Simulation summary

Compound	Space group	Functional	B$_{0}$ [GPa]
cubic Rh$_{3}$LuB	Pm-3m, cubic	r2SCAN+rVV10	209
monoclinic AlGa$_{2}$AsTe$_{3}$	Cm, monoclinic	r²SCAN	38
orthorhombic GdSeI	Pmmn, orthorhombic	r²SCAN	14
In4AsTe3	I4/mmm	r2SCAN+rVV10	55
monoclinic In$_{2}$ZnGeN$_{4}$	Pc, monoclinic	r²SCAN	159
Ti3Co20B6	Fm-3m	GGA-PBEsol	270
trigonal InBaSb	P3m1, trigonal	r2SCAN+rVV10	34
rhombohedral Bi$_{3}$O$_{3}$S	R-3, rhombohedral	r2SCAN+rVV10	39